When the Ti_Al defect in zincblende AlAs (in its lowest form at each charge) is calculated with HSE06 (remark: not checked against measurements), the lowest eigenvalue of the elastic dipole tensor in charge state 0 (positive for lattice expansion) is 2.3 eV, the middle principal value of the elastic dipole tensor P_ij at q = 0 (positive = expands the crystal) is 2.3 eV and the P_1 in the 0 charge state (elastic dipole principal values ordered P_1 ≥ P_2 ≥ P_3, positive for dilatation of the crystal) is 3.7 eV.